DFT results

Compound & System & Theory & Remark & Centre energy of the second-lowest minority-spin Mn d band in the conduction band relative to E$_v$ [eV] & Onset of the second-lowest minority-spin Mn-d level in the conduction band above E$_{VBM}$ [eV] & top of the second-lowest minority-spin Mn d level in the conduction band above the valence band edge [eV] & Filling of the second-lowest minority-spin Mn d level in the conduction band [%] & Mn site share of the second-lowest spin-minority Mn d resonance in the conduction band [%] \\
\hline
3C-SiC (space group F-43m) doped with 1.5×10²¹ cm⁻³ Mn occupying 3.12% of the C sites & periodic neutral dopants, r2SCAN lattice of the undoped material, dopant site symmetry m, SOC not included & HSE06 on r²SCAN geometries & not checked against measurements; another form is close in energy, and other methods may prefer it & 5.00 & 4.60 & 5.20 & 0.0 & 34 \\
Si (Fd-3m) with Mn on 3.12% of the Si sites (1.5×10²¹ cm⁻³) & periodic array of neutral dopants, at the undoped r2SCAN lattice, no spin-orbit coupling & HSE06 on r²SCAN geometries & not checked against measurements; its carriers are neither clearly free nor bound; the valence band edge is ill-defined & 3.56 & 3.54 & 3.59 & 0.0 & 58 \\